According to rev-vdW-DF2, the reaction Ni(CH2CHCH2)(Cp)* → Ni(Cp)* + CH2CHCH2* on Al/Ni-terminated NiAl(110) precovered with 10.7 H per nm² (surface cell area 0.94 nm²) (remark: DFT didn't follow the whole path) has a Ni-C separation at the saddle point for the dissociating bond of 1.96 Å, a ν_imag of the transition state (magnitude, slab frozen) of 40 cm-1, a Bader charge on the adsorbate in the transition state (net) of 0.14 e and a ZPVE correction to the forward barrier height of -0.03 eV.